Computed values

Ag2Au2TeSe (Cmm2) | M06-SX (remark: doubtful: it includes the strain energy of another functional's geometry) | ΔE_mix vs. P4mm Ag₄TeSe and P4mm Au₄TeSe -36.52 meV atom⁻¹